DFT results

a-InGaO (In:Ga = 3:1), O atom (bonded to 3 In; 2.92 Å from the defect) at an O vacancy holding one H (charge +1; as H on metal; the missing O was bonded to 3 In and 1 Ga; nearest metals In at 2.0 Å, In at 2.4 Å, Ga at 2.5 Å, In at 2.6 Å and In at 2.8 Å)
functional: HSE06 on r2SCAN geometries
remark: such values missed their lab check; a learned potential made the glass; includes a lasting rearrangement of the glass
¹⁷O QCC (C_Q): 3.53 MHz

orthorhombic-phase Hf0.5Zr0.5O2 with TiN(111) top and bottom electrodes, added O atom (bonded to 4 Ti at 1.90 to 2.01 Å; 2.6 Å into the electrode from the electrode's outer plane that the polarization points towards) at interstitial O (2.6 Å into the electrode from the electrode's outer plane that the polarization points towards) in a stack
functional: r2SCAN ΔSCF
remark: atoms' shifts narrowly missed their lab check; one small model of the interface; a lower structure may be missing; the stack's own moments are left out; the shift's zero is unsure by a few tenths of an eV; includes this model's interface dipole
O 1s XPS shift relative to the mean line of pristine orthorhombic-phase Hf0.5Zr0.5O2, 3 to 5.5 Å from the metal: -1.25 eV

an extra Fe atom in hydrogenated amorphous silicon carbonitride (SiCN:H) with 39% H, mean over cells' lowest sites
functional: PBEsol on r2SCAN geometries
remark: not checked against measurements; the glass is a bond-switching model
(+/2+) charge transition level above the VBM: 0.50 eV
(0/+) charge transition level above the VBM: 1.53 eV

a-Zn2SiO4, reaction Si-O + CH3OH → Si-OCH3 + H-O of one molecule with one Si-O bond, bond length 1.58 Å, one bond selected for a low transition-state energy, attacked Si (CN: 4 O), leaving O (CN: 1 Si, 1 Zn) at 136° to the Si–O bond, molecule beside the bond, not yet reacted
functional: r2SCAN+rVV10
remark: a learned potential made the glass; other bonds change too
q_Bader(attacked Si): 3.22 e
Bader effective charge of the departing O atom: -1.51 e
partial charge (Bader) on the molecule's O: -1.20 e
Bader charge of the transferred hydrogen: 0.65 e

SiH4 on Si-terminated TaSi2(10-12) with 7.9 preadsorbed CH3 per nm², periodic surface cell of 1.53 square nanometres
functional: r2SCAN+rVV10//rev-vdW-DF2
remark: the same calculation in rev-vdW-DF2 missed its lab check on clean surfaces; the surface itself rearranges; the layer rearranges into a higher form than its reference, and a lower one may exist; it may split as it lands; the layer has a lower arrangement that the search missed
ΔE_ads (negative for stable adsorption): -1.08 eV

a shorted capacitor of tetragonal (P4mm) PbTiO3 (001) on SrO-ended SrRuO3(001) and under Pd(001), 17 cation planes thick, ending in TiO2, cubic perovskite SrRuO3 and fcc Pd strained to fit the film, abrupt single-domain model, at the top electrode
functional: PBEsol with a finer k-mesh on r2SCAN+rVV10 geometries
remark: the same calculation in r2SCAN+rVV10 missed its lab check; sensitive to spin; a band edge is near the Fermi level in r2SCAN+rVV10, so carriers may spill into the film; carriers spilled into the film in r2SCAN+rVV10, so barriers and fields reflect a pinned band edge, not the interface; includes any change in the interface's bonding
change in electron Schottky barrier height on polarization reversal (P away from minus toward the electrode): 0.85 eV

(101)-oriented α-cristobalite SiO2 with a single-silanol surface concentration of 4.9 × 10¹⁴ cm⁻², O atom (in C13H17O4Zr; bonded to C and Zr; accepting 2 H bonds from O) of the adsorbed product of the step O-Zr(MeCp)2(OMe)* + O3 → O-Zr(MeCp)(OMe)(MeCpO3)* (earlier: Zr(MeCp)2Me(OMe) binds at O-H and loses Me as CH4), coverage = 0.61/nm2
functional: HSE06 ΔSCF on r2SCAN+rVV10 geometries
remark: not checked against measurements; the product may have lower forms
core-level O 1s binding-energy shift (relative to O bonded to C and Zr in gaseous Zr(MeCp)2Me(OMe)): 1.46 eV

GaN(0001) at θ(F) = 0.75 ML with respect to top-layer Ga, ligand transfer F* + SiCl4 → Cl* + SiFCl3, which hands Cl to a top Ga atom (originally bonded to 3 N and 3 F), in-plane supercell area: 1.40 nm2
functional: ωB97M-V//r2SCAN+rVV10
remark: not checked against measurements; other bonds change too; the polar slab has an unscreened field
energy of the separated products relative to the separated reactants: -0.84 eV
ΔE from separated reactants to adsorbed products, prior to desorption: -1.86 eV
reaction energy of the product desorption step: 1.02 eV

an N dangling bond (backed by two Si) with added Cl near the interface of Si4O5N2 on Si(001), 4.5 Å into the amorphous Si4O5N2 from interface 2
functional: HISS
remark: one site in one model; the site was built around H, so may be tight; a lower structure may be missing; not checked against measurements
passivation reaction energy referenced to molecular Cl2 (E_F at Si mid-gap, negative = exothermic): -0.41 eV
reaction energy ΔE of defect + HCl → passivated defect + 1/2 H2 (Fermi level at Si midgap, negative when exothermic): 0.61 eV

4H-SiC in P63mc, B on Si's site next to Mg on Si's site, 4H polytype, charge +1, spin 1, on the quasi-cubic site of Si and the quasi-cubic site of Si, about C1 symmetry, nucleus: C with 3 Si at 1.85 to 1.87 Å and 1 Mg at 2.21 Å, 3.36 Å from the atom with the most spin
functional: r2SCAN on HSE06 geometries
remark: in a test radical the isotropic part was over 25% off the all-electron value
¹³C isotropic hyperfine parameter a_iso: 30.0 MHz
dipolar part of the ¹³C hyperfine interaction, (A∥ − A_iso)/2: 15.7 MHz

Si-terminated ZrSi2(021) slab with Ga substituted at one Si site 0.4 Å below the surface, setting with b > a > c
functional: rev-vdW-DF2
vertical position of Ga above the clean surface's outermost atoms: -0.29 Å
Ga offset from the lattice site: 0.12 Å
distance from the gallium atom to its nearest silicon neighbor: 2.61 Å
distance from the gallium atom to its nearest zirconium neighbor: 2.84 Å
Bader charge on Ga: -0.26 e
largest atomic displacement in the host lattice: 0.05 Å

Sc-terminated ScSi(010) slab with Mg substituted at one Sc site 2.6 Å below the surface, setting with b > a > c
functional: BEEF-vdW on rescaled rev-vdW-DF2 geometries
remark: the same calculation in rev-vdW-DF2 missed its lab check on pure metals; run without spin, though it may be magnetic; reference state: run without spin, though it may be magnetic
seg. energy (ref. like site at depth 4.8 Å, negative favors this site): 0.01 eV

reaction Rh(cod)(Cp)* + O* → Rh(cyclo[CCHCHCHCH])(cod)* + OH* on Rh(211) precovered with 7.9 O per nm², 1.78 nm² cell, cod: 1,5-cyclooctadiene
functional: RPBE//rev-vdW-DF2
remark: the layer rearranges into a higher form than its reference, and a lower one may exist; the clean surface's cell may differ in width
transition-state energy relative to that on the clean surface, both referenced to the gas phase: 2.81 eV

one H2 molecule on free-standing graphene with a divacancy whose 4 rim atoms each carry one H
functional: transition-state theory on RPBE-D3(0) on r2SCAN+rVV10 geometries
remark: not checked against measurements; rough, by a factor of ten or more; no tunnelling
log10 of the permeation rate per pore in s⁻¹ from the gas at 1 bar and 25 °C: -34.1
log10 of the permeation rate per pore in s⁻¹ from the gas at 1 bar and 400 °C: -11.2

H solute at the Σ5(310)[001] STGB in fcc Au, A = 0.54 nm² per solute
functional: RPBE
remark: only its sign in r2SCAN was checked against measurements
Δ(2γ_int) per solute atom in the Rice-Wang model, solute at its most stable site on either fracture surface (negative = embrittling): -0.49 eV

amorphous SiO_x network with stoichiometry x = 1.75 (represented by Si40O70), reaction Si-Si + NH3 → Si-NH2 + H-Si of one molecule with one Si-Si bond, bond length 2.3 Å (site chosen for a low product energy), attacked Si bonded to 3 O and 1 Si, leaving Si bonded to 3 O and 1 Si, angles to the bond 110°, 110° and 111°
functional: r2SCAN+rVV10
remark: the glass is a bond-switching model
zero-point vibrational energy correction for the pre-reactive complex with respect to the separated molecule and glass: 0.15 eV
change in zero-point energy on reaction (from the free molecule and the empty glass): 0.06 eV

hexagonal lanthanum sesquioxide, oxygen-site fluorine next to lanthanum-site germanium (FO–GeLa), charge -1, spin 1/2, on the O site with 4 La at a mean 2.39 Å, about C1 symmetry, nucleus: F with 3 La at 2.45 to 2.50 Å and 2 O at 2.79 to 2.80 Å, part of the defect, 3.21 Å from the atom with the most spin
functional: r2SCAN on HSE06 geometries
remark: this charge is never the stable one
spin density integrated over the atom's Voronoi cell: 0.005 electrons

CH3C(CH2)OH adsorbed on Pt(111)
functional: rev-vdW-DF2
ZPE change on adsorption: 0.02 eV
sum of net atomic Bader charges over the adsorbate: 0.16 e
ΔΦ upon adsorption (1 adsorbate per 1.29 nm²): -0.51 eV
harmonic ν_max of the adsorbate: 3371 cm⁻¹

BAs (F-43m) at 3.12% Mg occupancy of the B site (1.1×10²¹ Mg atoms per cm³), periodically repeated neutral dopants, lattice constants fixed at the undoped r2SCAN values, no SOC
functional: TASK on r2SCAN geometries
remark: not checked against measurements
Fermi level depth below the valence band maximum (undoped host, rigid-band approximation, same hole concentration): 0.440 eV
density of states at the Fermi energy for a rigid-band model of the pristine host with equal hole density: 4.2e+21 per eV per cm³

a-GaZnO (Ga:Zn = 5:1), Ga atom (neighbours O at 1.88, 1.88 and 1.94 Å; H at 1.61 and 2.03 Å; nearest metal Ga at 3.00 Å; 1.61 Å from the defect) at an O vacancy holding two H (charge +1; as two H on metals; the missing O was bonded to 2 Ga and 1 Zn; nearest metals Ga at 1.8 Å, Ga at 2.2 Å, Zn at 2.3 Å, Ga at 2.9 Å and Ga at 3.2 Å)
functional: LAK on r2SCAN geometries
remark: a learned potential made the glass; the structure isn't a minimum in HSE06; this form is never the stable one in HSE06
s-channel spin population in the atom's projector augmented-wave sphere: -0.010 electrons
p-electron spin moment of the atom within its PAW sphere: -0.001 electrons
d spin density integrated over the atom's PAW sphere: 0.021 electrons

zircon (ZrSiO4), vacant oxygen site next to interstitial hydrogen (Va_O–H_i), charge -1, atom: Zr with 1 H at 1.93 Å and 7 O at 2.17 to 2.53 Å, 1.8 Å from the defect
functional: HSE06 ΔSCF on r2SCAN geometries
remark: such values missed their lab check, which had only other elements
change in zirconium 3d binding energy from its perfect-crystal value: -1.66 eV

cobalt disilicide in Fm-3m, random distribution of Ni on the Co sublattice, defect-to-lattice-site ratio 5.8:100, corresponding to 17% of the cobalt positions
functional: PBEsol
typical nearest-neighbor distance d(Ni–Ni): 3.75 Å
typical nearest-neighbor distance from Ni to Co: 3.74 Å
typical nearest-neighbor distance from Ni to Si: 2.31 Å
typical nearest-neighbor distance d(Co–Co): 3.75 Å
typical nearest-neighbor distance from Co to Si: 2.28 Å
typical nearest-neighbor distance d(Si–Si): 2.64 Å

reaction Ru(CH3)Cp(CO)2* → Ru(CH3)Cp(CO)* + CO* on Ru(0001) precovered with 1.9 (Cp) per nm², periodic surface cell of 1.59 square nanometres
functional: harmonic transition-state theory on RPBE//rev-vdW-DF2
remark: may be too fast, as any rise to the separated fragments isn't counted
log10 of the reactive uptake coefficient at 300 °C, excluding site blocking by the layer: -7.6

elementary step Co(CO)4* → Co(CO)3* + CO* on CoAl(110) (Al/Co termination) precovered with 4.4 H per nm², periodic surface cell of 0.91 square nanometres
functional: rev-vdW-DF2
remark: this method missed its lab check on clean surfaces' barriers
energy of the activated complex relative to the reactant in the gas phase: -3.75 eV

hydroxylated monoclinic HfO2(-111) with terminal and bridging OH densities of 2.3 and 2.3 nm⁻² respectively, band of the Hf-O stretch of OH bonded to two Hf (mixed with the bend of OH bonded to two Hf; the higher in wavenumber of 2 such; one mode per cell) at the reacting site after the step O-H* + HfCl4 → O-HfCl3* + HCl, slab model with a cell area of 1.3 nm²
functional: r2SCAN+rVV10
remark: the product may have lower forms; less sure, as it couples to atoms that were held
relative contribution of the named vibration to the band: 45 %

β-Si3N4(0001) with 6.0 NH2 and 6.0 NH per nm², band of the rock of NH2 bonded to Hf and Si (mixed with the Si-N stretch of NH2 bonded to Hf and Si; one mode per cell) at the reacting site before the step N-HfCl2(NH2)* + NH3 → N-HfCl(NH2)2* + HCl (earlier: HfCl4 binds at N-H and loses Cl as HCl, then NH3 replaces the grafted group's Cl with NH2, releasing HCl), 1.5 nm² cell
functional: PBEsol
remark: not checked against measurements; rough, from few k-points
absolute IR intensity A per cell (E ∥ surface, both directions summed): 260 km/mol

Ti(N(CH3)2)Cl2 adsorbed on Si-terminated C49-TiSi2(021) (axes a < c < b)
functional: RPBE//rev-vdW-DF2
remark: the same calculation in rev-vdW-DF2 missed its lab check
ΔE_form, energy zero set by solid Ti and CH4, NH3, HCl and H2 gases: -1.07 eV

alpha-aluminum(III) oxide in R-3c, interstitial tantalum (Ta_i), net charge -1, spin quantum number 1, approx. C1 local symmetry
functional: r2SCAN on HSE06 geometries
remark: this charge is never the stable one; the ground state is unsure
total spin population on the Al atoms: 0.27 electrons
total spin population on the O atoms: 0.52 electrons
total spin population on the Ta atoms: 1.21 electrons

bare, unpassivated (110) GaAs, surface As atom (bonded to H and 3 Ga; 0.4 Å below the adsorbate-free surface's top heavy atom) beside the adsorbed product of the step MeOH → OMe* + H* (MeOH dissociates at a bond to H), coverage = 0.74/nm2
functional: HSE06 ΔSCF on r2SCAN+rVV10 geometries
remark: its lab check passed, but had no case like this; the product may have lower forms
binding energy offset of the arsenic 3d5/2 photoemission peak from the substrate's own peak: 0.64 eV

NiSi2 in Fm-3m, dissolved Be, rich limits set by the pure elements or spontaneous vacancies, ignoring other compounds
functional: r2SCAN
remark: not checked against measurements
activation energy for interstitial diffusion at equilibrium under Ni-rich conditions, referenced to the most stable site: 4.63 eV
activation energy for interstitial diffusion at equilibrium under Si-rich conditions, referenced to the most stable site: 4.46 eV

bixbyite In2O3 in Ia-3, Sn on In's site next to a vacancy of O, on the In site with 6 O neighbours at a mean 2.19 Å, net spin 1 μB at charge +2 and 0 μB at charge +1
functional: DD-r2SCAN
remark: one charge is never the lowest (negative U); the pair isn't bound at some charges; the host also self-traps holes; such values missed their lab check
PL FWHM (0 K, hole capture, initial charge +1): 0.44 eV

gaseous Ti(NHtBu)(OMe)3, name: (tert-butylamido)trimethoxotitanium
functional: ωB97X-D3(BJ)
Hirshfeld charge on Ti: 0.61 e
HPA charge on the NHtBu ligand: -0.08 e
minimum q_Hirshfeld among the OMe ligands: -0.19 e
maximum Hirshfeld charge among the OMe ligands: -0.16 e